- (101) face of alpha-cristobalite SiO$_{2}$ carrying 4.9 hydroxyls per square nanometre as single silanols, O atom (in H5HfO3Si; bonded to Si and Hf) of the adsorbed product of the step Hf-O-H* + SiH3(NiPr2) → Hf-O-SiH3* + HNiPr2 (earlier: HfCl4 binds at O-H and loses Cl as HCl, then H2O replaces the grafted group's Cl with OH, releasing HCl (three times)), areal coverage of 0.61 per square nanometer: r2SCAN+rVV10 (remark: the product may have lower forms) bond length O-Si 1.63 Å, bond length O-Hf 1.92 Å, height above the adsorbate-free surface's top heavy atom 2.7 Å